DFT results

## PtMoZrHf (space group P4mm)
r2SCAN meta-GGA results
energy of formation: -0.6 eV per atom

## AlIn₄P₄Sb (space group R3m)
DFT-LDA results
remark: doubtful: it includes the strain energy of another functional's geometry
energy of formation: -0.2 eV per atom

## Mo5Ru3 (space group Cmmm)
SCAN+rVV10 results
energy of formation: 0.2 eV per atom

## AlGaCo₂ (space group P4/mmm)
MACE-MPA-0 (machine-learned potential) results
energy of formation: -0.5 eV per atom

## SrCsCO₃F (space group P6̄m2)
SevenNet-l3i5 (machine-learned potential) results
energy of formation: -2.4 eV per atom

## Mn₃LiS₄F₂ (space group P3̄m1)
rVV10 results
energy of formation: -1.2 eV per atom

## Sn₄NiCo (space group P4/mmm)
SevenNet-0 (machine-learned potential) results
energy of formation: -0.1 eV per atom

## Al₃Pd₄ (space group Immm)
r2SCAN meta-GGA results
energy of formation: -0.7 eV per atom

## NiLiH₃ (space group Pm3̄m)
PET-OMat-S (machine-learned potential) results
energy of formation: -0.3 eV per atom

## Zn₃HgCd₂Te₆ (space group P3m1)
r2SCAN meta-GGA results
energy of formation: -0.5 eV per atom

## Sr2LiSi (space group Amm2)
MACE-MPA-0 (machine-learned potential) results
remark: doubtful: it relaxed to a cell whose proportions differ from the given one's by over 8%
energy of formation: -0.2 eV per atom

## Ga2AlBP4 (space group Amm2)
MS1 results
energy of formation: -0.4 eV per atom

## SbLaO3 (space group R3m)
GGA-PBEsol results
energy of formation: -2.4 eV per atom

## GaLaOS₂ (space group Pbcm)
r2SCAN meta-GGA results
energy of formation: -2.2 eV per atom

## Nb₂ZrN (space group P4/nmm)
r2SCAN meta-GGA results
energy of formation: -0.9 eV per atom

## AlInTi₂ (space group I4̄m2)
SCAN results
energy of formation: -0.3 eV per atom

## RhMo₇ (space group P4/mmm)
HSE06 hybrid DFT results
remark: doubtful: it includes the strain energy of another functional's geometry
energy of formation: 0.1 eV per atom

## Mo₂SnCGe₂ (space group I4̄m2)
r2SCAN meta-GGA results
energy of formation: 0.5 eV per atom

## Li₂TeI₆ (space group P3̄1m)
r²SCAN+D3(BJ) results
energy of formation: -1.0 eV per atom

## BiMg₂N₃ (space group Cmc2₁)
r2SCAN meta-GGA results
remark: doubtful: two programs disagree under PBEsol
energy of formation: -0.2 eV per atom

## MgCd4S5 (space group Imm2)
BEEF-vdW results
energy of formation: -0.9 eV per atom

## Zn₂HgTe₃ (space group C222₁)
PET-OMat-S (machine-learned potential) results
energy of formation: -0.4 eV per atom

## Sn₄AgIr (space group P4/mmm)
r2SCAN meta-GGA results
energy of formation: -0.1 eV per atom

## GaAlCdSe₂Te₂ (space group C2)
GGA-PBEsol results
energy of formation: -0.5 eV per atom

## Cd₄Se₃Te (space group Pm)
DFT-LDA results
energy of formation: -0.5 eV per atom

## PtPd₇B₄ (space group Cm)
MACE-MPA-0 (machine-learned potential) results
energy of formation: -0.3 eV per atom

## SrO2 (space group Cmcm)
GGA-PBEsol results
energy of formation: -1.9 eV per atom
observed: SrO2 (I4/mmm): formation enthalpy = -153.6 kcal/mol (298 K)

## Cu₄As (space group I4/m)
r2SCAN meta-GGA results
energy of formation: 0.1 eV per atom

## Al₃PdIr₂Zr₃ (space group P6̄2m)
r2SCAN meta-GGA results
energy of formation: -1.0 eV per atom

## CsPbBr3 (space group Cmcm)
vdW-DF-cx results
remark: doubtful: it includes the strain energy of another functional's geometry
energy of formation: -1.5 eV per atom

## VTaHf₂S₄Se₄ (space group C2/m)
r2SCAN meta-GGA results
remark: doubtful: it includes the strain energy of another functional's geometry
energy of formation: -1.3 eV per atom

## AlCoCaSi₂ (space group I4̄m2)
r2SCAN meta-GGA results
energy of formation: -0.4 eV per atom